First-principles data

We ran PBEsol on r²SCAN+rVV10 geometries on NaCl-type MgO supercell (16 f.u.) with 1 Ti and 2 Li substituting for Mg (most favorable arrangement found, cell and ions relaxed, space group I4/mmm, referred to pseudo-cubic axes a ≤ b ≤ c) (remark: not checked against measurements) and found that its a-axis Born effective charge averaged over the Li atoms is 1.06 e, its mean Born effective charge Z*_bb of Li is 1.21 e, its site-averaged BEC of Li along c is 1.21 e, its a-axis Born effective charge averaged over the Mg atoms is 2.02 e, its mean Born effective charge Z*_bb of Mg is 1.96 e and its site-averaged BEC of Mg along c is 1.96 e.